{"compound": "InGaZnO4 (amorphous, quench rate = 270 K/ps)", "system": "nearest metal to an H on metal at an O vacancy holding one H (charge -1; with two electrons trapped on metals)", "method": "r2SCAN ΔSCF", "remark": "not checked against measurements; a learned potential made the glass; most sites may ionize in a larger cell; some sites aren't minima in HSE06; some sites include a lasting rearrangement of the glass; most sites are probably less stable than at charge +1", "Ga 2p binding energy shift scatter (1σ, 14 sites where the selected atom is Ga) [eV]": 0.22}